Computed values

According to r2SCAN on HSE06 geometries, a Mg_{Hf}-S_{O} pair in monoclinic HfO2 (P2_1/c) (charge +1, spin 1/2, on the O site with 3 Hf at a mean 2.08 Å, about C1 symmetry, nucleus: O with 3 Hf at 2.06 to 2.16 Å, 2.57 Å from the atom with the most spin) (remark: this charge is never the stable one; in a test radical the isotropic part was over 25% off the all-electron value) has an isotropic ¹⁷O hyperfine coupling a of -30.8 MHz and an axial ¹⁷O hyperfine coupling b (A∥ = a + 2b) of -15.2 MHz.
According to PBEsol on HSE06 geometries, a F_{O}-Y_{Zr} pair in monoclinic ZrO2 (P2_1/c) (charge +1, spin 1/2, on the O site with 3 Zr at a mean 2.09 Å, about C1 symmetry, nucleus: O with 2 Zr at 2.16 to 2.18 Å and 1 Y at 2.40 Å, with the most spin) has an isotropic ¹⁷O hyperfine coupling a of -17.7 MHz, an axial ¹⁷O hyperfine coupling b (A∥ = a + 2b) of -71.0 MHz, a quadrupole coupling eQVzz/h of ¹⁷O of -8.10 MHz and a net spin on the atom (in its Voronoi cell) of 0.492 electrons.
At the r2SCAN on HSE06 geometries level, La on Al's site next to interstitial H in α-Al2O3 (R-3c) (charge 0, spin 1/2, about C1 symmetry, nucleus: O with 4 Al at 1.87 to 1.97 Å and 1 H at 2.02 Å, 2.02 Å from the atom with the most spin) (remark: this charge is never the stable one; in a test radical the isotropic part was over 25% off the all-electron value) shows an isotropic ¹⁷O hyperfine coupling a of -45.6 MHz and an axial ¹⁷O hyperfine coupling b (A∥ = a + 2b) of -10.7 MHz.